r2SCAN meta-GGA run on BaRuIrGe2 (I-4m2), 193Ir Mössbauer spectrum finished: Ir Mössbauer isomer shift with respect to iridium metal = -0.47 mm/s
r2SCAN meta-GGA run on LaIrZn2Al (Imm2, orthorhombic), 193Ir Mössbauer spectrum finished: Ir Mössbauer isomer shift with respect to iridium metal = 1.26 mm/s
r2SCAN meta-GGA run on Li3IrF7 (Cm, monoclinic), 193Ir Mössbauer spectrum finished: Ir Mössbauer isomer shift with respect to iridium metal = -1.72 mm/s
r2SCAN meta-GGA run on Fe2IrPt (I4/mmm, tetragonal), 193Ir Mössbauer spectrum finished: Ir Mössbauer isomer shift with respect to iridium metal = 0.30 mm/s
r2SCAN meta-GGA run on Ba6IrAu2 (Pnnm, orthorhombic), 193Ir Mössbauer spectrum finished: Ir Mössbauer isomer shift with respect to iridium metal = 3.16 mm/s
r2SCAN meta-GGA run on Ir2ZnGa2 (P4/mbm, tetragonal), 193Ir Mössbauer spectrum finished: Ir Mössbauer isomer shift with respect to iridium metal = -0.48 mm/s
r²SCAN+rVV10 run on CsRb2IrCl6 (Pmmn, orthorhombic), 193Ir Mössbauer spectrum finished: Ir Mössbauer isomer shift with respect to iridium metal = -2.02 mm/s
r2SCAN meta-GGA run on MgNiIrZn (F-43m, cubic), 193Ir Mössbauer spectrum finished: Ir Mössbauer isomer shift with respect to iridium metal = -0.27 mm/s, Ir Mössbauer ΔEQ = 0.00 mm/s
r2SCAN meta-GGA run on Co3Ir2 (C2/m, monoclinic), 193Ir Mössbauer spectrum finished: Ir Mössbauer isomer shift with respect to iridium metal = 0.58 mm/s
r2SCAN meta-GGA run on Ca4Ir6O19 (I23, cubic), 193Ir Mössbauer spectrum finished: Ir Mössbauer isomer shift with respect to iridium metal = 0.04 mm/s
r2SCAN meta-GGA run on Y3Mg3IrCuAl (P-6, hexagonal), 193Ir Mössbauer spectrum finished: Ir Mössbauer isomer shift with respect to iridium metal = 2.24 mm/s
r2SCAN meta-GGA run on YIrGe (P-62m, hexagonal), 193Ir Mössbauer spectrum finished: Ir Mössbauer isomer shift with respect to iridium metal = -0.34 mm/s
r2SCAN meta-GGA run on Ti6IrSn (Amm2), 193Ir Mössbauer spectrum finished: Ir Mössbauer isomer shift with respect to iridium metal = 1.70 mm/s
r2SCAN meta-GGA run on RhIrCu (P4/nmm, tetragonal), 193Ir Mössbauer spectrum finished: Ir Mössbauer isomer shift with respect to iridium metal = 0.36 mm/s
r2SCAN meta-GGA run on Ca2La3Ir2 (C2/m, monoclinic), 193Ir Mössbauer spectrum finished: Ir Mössbauer isomer shift with respect to iridium metal = 2.81 mm/s
r2SCAN meta-GGA run on Y3Ir2Ge2 (Pbcm, orthorhombic), 193Ir Mössbauer spectrum finished: Ir Mössbauer isomer shift with respect to iridium metal = 0.76 mm/s
r2SCAN meta-GGA run on TaIr2Zn (Pmmm), 193Ir Mössbauer spectrum finished: Ir Mössbauer isomer shift with respect to iridium metal = 0.41 mm/s
r2SCAN meta-GGA run on LiMgIrH6 (P-43m, cubic), 193Ir Mössbauer spectrum finished: Ir Mössbauer isomer shift with respect to iridium metal = 0.69 mm/s
r2SCAN meta-GGA run on IrPt5 (C2/m, monoclinic), 193Ir Mössbauer spectrum finished: Ir Mössbauer isomer shift with respect to iridium metal = -0.53 mm/s
r²SCAN+rVV10 run on Ba3IrCl2 (C2/m, monoclinic), 193Ir Mössbauer spectrum finished: Ir Mössbauer isomer shift with respect to iridium metal = 3.14 mm/s
r2SCAN meta-GGA run on WNi4Ir (F-43m), 193Ir Mössbauer spectrum finished: Ir Mössbauer isomer shift with respect to iridium metal = 0.13 mm/s, Ir Mössbauer ΔEQ = 0.00 mm/s
r2SCAN meta-GGA run on Sc4Ir2PdGa (R-3m), 193Ir Mössbauer spectrum finished: Ir Mössbauer isomer shift with respect to iridium metal = 1.73 mm/s
r2SCAN meta-GGA run on BaIrH5 (Pna21, orthorhombic), 193Ir Mössbauer spectrum finished: Ir Mössbauer isomer shift with respect to iridium metal = 0.14 mm/s
r2SCAN meta-GGA run on V2MnIr (F-43m, cubic), 193Ir Mössbauer spectrum finished: Ir Mössbauer isomer shift with respect to iridium metal = 1.45 mm/s, Ir Mössbauer ΔEQ = 0.00 mm/s
r2SCAN meta-GGA run on Sc2IrAl3 (R-3m), 193Ir Mössbauer spectrum finished: Ir Mössbauer isomer shift with respect to iridium metal = 0.50 mm/s
r2SCAN meta-GGA run on Ni2IrZn (Cmmm, orthorhombic), 193Ir Mössbauer spectrum finished: Ir Mössbauer isomer shift with respect to iridium metal = 0.70 mm/s
r2SCAN meta-GGA run on Li7IrO6 (R3, rhombohedral), 193Ir Mössbauer spectrum finished: Ir Mössbauer isomer shift with respect to iridium metal = -0.03 mm/s
r2SCAN meta-GGA run on La3Ir2Cu4 (C2/m), 193Ir Mössbauer spectrum finished: Ir Mössbauer isomer shift with respect to iridium metal = 2.06 mm/s
r2SCAN meta-GGA run on IrF3 (Fd-3m, cubic), 193Ir Mössbauer spectrum finished: Ir Mössbauer isomer shift with respect to iridium metal = -3.17 mm/s
r2SCAN meta-GGA run on La3Ir3Sb4 (I-43d, cubic), 193Ir Mössbauer spectrum finished: Ir Mössbauer isomer shift with respect to iridium metal = 0.09 mm/s
r2SCAN meta-GGA run on SrTa2Ir2 (I4/mmm, tetragonal), 193Ir Mössbauer spectrum finished: Ir Mössbauer isomer shift with respect to iridium metal = 2.77 mm/s
r2SCAN meta-GGA run on Hf2Co2Ir2GaAl (P-4m2, tetragonal), 193Ir Mössbauer spectrum finished: Ir Mössbauer isomer shift with respect to iridium metal = 0.99 mm/s